First-principles data

formula & symmetry & method & result \\
\hline
Ag$_3$Sc$_2$Ba & P4/mmm, #123 & mBEEF & electronic DOS in a window of about ±0.2 eV centered on the Fermi energy 0.711 states/eV per atom \\
YSc2In3Se6 & C2/m & SOGGA & mean atomic volume 25 Å³ per atom \\